Simulation summary

Compound  Symmetry  System  Method  Remark  Result
hexagonal ZrCo7 intermetallic  P-6m2  -  DFT-r2SCAN  -  softest optical mode frequency at q = 0 (negative if unstable) -210.9 1/cm
tetragonal CoCuAl2 intermetallic  P4/mmm  keeping the RuCuAl2 lattice  BEEF-vdW  without LO-TO splitting  ω_max(Γ) 366 1/cm
CoNi4  I4/m  +1.5% shear strain between [110] and [001]  HISS  -  calculated energy band gap 0.00 eV
rhombohedral strontium lutetium indium oxide Sr2LuIn3O8  R-3m  -  DFT-PBEsol  -  Debye temperature from elastic constants 298.9 K